Calculated properties

According to r2SCAN+SOC, C13H15Cl2NO (P21) has a r2SCAN gap with SOC of 4.30 eV.